{"compound": "CoSi2 on top of CdSe(10-10)", "method": "r2SCAN", "areal energy density of the interface [J m-2]": 1.71}
{"compound": "SnSe monolayer contacted by Mo(111)", "method": "r²SCAN+rVV10 with HSE06 band edges", "remark": "the sheet didn't stay whole; this method failed a lab check: a barrier's change between two contacts, against spectra", "Ec − EF at the interface [eV]": 0.680, "EF − Ev at the interface [eV]": 0.865}
{"compound": "cubic BaSnO3(100) on cubic GaAs(100), fit 2", "method": "r²SCAN+rVV10", "ideal work of separation (W_sep) [J m-2]": 1.38, "minimum distance across the interface d_min [angstrom]": 1.87, "interface dipole potential [eV]": 0.168}
{"compound": "tetragonal LaOBr(001) deposited on PbFCl-type LaSF(001)", "method": "r²SCAN+rVV10 with HSE06 band edges", "VBO (LaOBr − LaSF) [eV]": -0.702, "CBO (LaOBr − LaSF) [eV]": 1.97}
{"compound": "hexagonal MnSb(10-10) on rock-salt MgO(100)", "method": "r²SCAN+rVV10", "remark": "this method failed a lab check: work of separation", "ideal work of separation (W_sep) [J m-2]": 0.339}
{"compound": "F-43m BN(110) on P-43m Cu3TaS4(110)", "method": "r²SCAN+rVV10", "ideal work of separation (W_sep) [J m-2]": 0.587, "minimum distance across the interface d_min [angstrom]": 1.92, "interface dipole potential [eV]": 0.668}
{"compound": "Fm-3m Yb(100) on Fm-3m MgS(100)", "method": "r²SCAN+rVV10", "minimum distance across the interface d_min [angstrom]": 2.73, "interface dipole potential [eV]": -0.144}
{"compound": "cubic GaP(110) deposited on monoclinic Nb2O5(100)", "method": "r²SCAN+rVV10 with HSE06 band edges", "VBO (GaP − Nb2O5) [eV]": 2.58, "CBO (GaP − Nb2O5) [eV]": 0.684}
{"compound": "Ta4CN", "space_group": "P-3m1", "method": "r2SCAN", "V/N [A^3/atom]": 13.6}
{"compound": "monoclinic TaTe2(20-1) on cubic ZnS(100)", "method": "r²SCAN+rVV10", "minimum distance across the interface d_min [angstrom]": 2.87, "interface dipole potential [eV]": -0.457}
{"compound": "rhombohedral CaCN2(01-12) on rock-salt LiF(100)", "method": "r²SCAN+rVV10", "ideal work of separation (W_sep) [J m-2]": 0.566, "minimum distance across the interface d_min [angstrom]": 2.19, "interface dipole potential [eV]": 0.231}
{"compound": "W on SiGe(001)", "method": "r2SCAN", "areal energy density of the interface [J m-2]": 1.76}
{"compound": "Ti2SnO", "space_group": "P63/mmc", "method": "r2SCAN", "magnetization M [Bohr magnetons per atom]": 0.00}
{"compound": "Ta6C2N", "space_group": "P-31m", "method": "r²SCAN+rVV10", "V/N [A^3/atom]": 13.5}
{"compound": "I4/mcm Ta2Ni(101) on I4/mmm TiAl3(101)", "method": "r²SCAN+rVV10", "ideal work of separation (W_sep) [J m-2]": 4.48, "minimum distance across the interface d_min [angstrom]": 2.31, "junction contact potential [eV]": -0.0187}
{"compound": "Fm-3m RbI(110) on F-43m GaN(110)", "method": "r²SCAN+rVV10 with HSE06 band edges", "VBO (RbI − GaN) [eV]": -0.585, "CBO (RbI − GaN) [eV]": 1.02}
{"compound": "ZnTe/InxGa1−xAs (x = 0.5), strained to InAs0.3125P0.6875 (110)", "method": "HSE06 + spin-orbit coupling", "remark": "this method failed a lab check: barrier for electrons", "CBO (In0.5Ga0.5As − ZnTe) [eV]": -1.53}
{"compound": "La2Zr2Cu2O", "space_group": "I4/mmm", "method": "r2SCAN", "theoretical density [g/cm3]": 6.92, "formation energy ΔEcp relative to the most competing phases [meV atom⁻¹]": -7, "atomization energy per atom [eV/atom]": 5.25, "DOS(EF) [per eV per atom]": 0.40}
{"compound": "trigonal SnS2(0001) on zircon-type TaBO4(100)", "method": "r²SCAN+rVV10", "ideal work of separation (W_sep) [J m-2]": 0.317, "minimum distance across the interface d_min [angstrom]": 3.08, "interface dipole potential [eV]": -0.0207}
{"compound": "cubic MgAu(110) on hexagonal Nb3Te4(10-10)", "method": "r²SCAN+rVV10", "minimum distance across the interface d_min [angstrom]": 2.72}
{"compound": "hexagonal CdS(0001)B on rhombohedral Bi2Se3(0001), fit 2", "method": "r²SCAN+rVV10", "ideal work of separation (W_sep) [J m-2]": 0.424, "minimum distance across the interface d_min [angstrom]": 3.03, "interface dipole potential [eV]": 0.364}
{"compound": "β′-NbRu(101) on cubic CdF2(110)", "method": "r²SCAN+rVV10", "remark": "this method failed a lab check: work of separation", "ideal work of separation (W_sep) [J m-2]": 2.30}
{"compound": "hexagonal NbB2(10-11) on hexagonal TaB2(10-11)", "method": "r²SCAN+rVV10", "ideal work of separation (W_sep) [J m-2]": 4.01, "minimum distance across the interface d_min [angstrom]": 1.78, "junction contact potential [eV]": -0.102}
{"compound": "monoclinic LuNbO4(110) on monoclinic As2Te3(001)", "method": "r²SCAN+rVV10", "ideal work of separation (W_sep) [J m-2]": 0.434, "minimum distance across the interface d_min [angstrom]": 1.97, "interface dipole potential [eV]": -0.899}
{"compound": "tetragonal AgInS2(101) on cubic PbS(110)", "method": "r²SCAN+rVV10", "ideal work of separation (W_sep) [J m-2]": 0.634, "minimum distance across the interface d_min [angstrom]": 2.48, "interface dipole potential [eV]": 1.47}
{"compound": "Ti3N", "space_group": "R-3m", "method": "r2SCAN", "largest site-resolved magnetic moment [μ_B]": 0.43, "saturation magnetization [T]": 0.00, "abs((N_↑ − N_↓)/(N_↑ + N_↓)) at EF [%]": 0.00, "E(lowest non-FM order) − E(FM) [meV per magnetic atom]": -6}
{"compound": "anti-ThCr2Si2-type La2BiO2(101) on cubic ZnS(110)", "method": "r²SCAN+rVV10", "minimum distance across the interface d_min [angstrom]": 1.97, "interface dipole potential [eV]": -2.61}
{"compound": "tetragonal CoSn2(110)/trirutile MgSb2O6(101), fit 2", "method": "r²SCAN+rVV10 with HSE06 band edges", "remark": "this method failed a lab check: a barrier's change between two metals on one substrate", "Ec − EF at the interface [eV]": -0.0157, "EF − Ev at the interface [eV]": 3.29}
{"compound": "Im-3m W(110) on F-43m BP(110)", "method": "r²SCAN+rVV10", "remark": "this method failed a lab check: work of separation", "ideal work of separation (W_sep) [J m-2]": 3.89}
{"compound": "cubic CaO(100) deposited on orthorhombic RuGa2(001)", "method": "r²SCAN+rVV10 with HSE06 band edges", "VBO (CaO − RuGa2) [eV]": -3.28, "CBO (CaO − RuGa2) [eV]": 1.44}
{"compound": "rock-salt InTe(111)/rhombohedral InF3(01-12)", "method": "r²SCAN+rVV10 with HSE06 band edges", "remark": "this method failed a lab check: a barrier's change between two metals on one substrate", "Ec − EF at the interface [eV]": 0.716, "EF − Ev at the interface [eV]": 5.72}
{"compound": "orthorhombic MgB4(101) on SiC(110) (F-43m)", "method": "r²SCAN+rVV10", "ideal work of separation (W_sep) [J m-2]": 2.68, "minimum distance across the interface d_min [angstrom]": 1.63, "interface dipole potential [eV]": -1.91}